Ca2YWO6 (P21/c) was studied in r²SCAN+U, where its field gradient Vzz (Ca) equals -3.04 ×10²¹ V/m², its field gradient's asymmetry (Ca) equals 0.53, its quadrupole coupling size (Ca) equals 3.00 MHz, its highest NQR line (Ca) equals 0.623 MHz, its field gradient Vzz (Y) equals 4.83 ×10²¹ V/m² and its field gradient's asymmetry (Y) equals 0.75. Within DFT (r2SCAN), TiNbSnC (P-3m1) is found to have a field gradient Vzz (Ti) of 2.32 ×10²¹ V/m², a field gradient's asymmetry (Ti) of 0.00, a quadrupole coupling size (Ti) of 13.8 MHz, a highest NQR line (Ti) of 2.97 MHz, a field gradient Vzz (Nb) of 2.26 ×10²¹ V/m² and a field gradient's asymmetry (Nb) of 0.00. Sr3GaSb3 (Cmce) was studied in r²SCAN+rVV10, where its field gradient Vzz (Ga) equals -2.02 ×10²¹ V/m², its field gradient's asymmetry (Ga) equals 0.65, its quadrupole coupling size (Ga) equals 8.34 MHz and its highest NQR line (Ga) equals 4.46 MHz.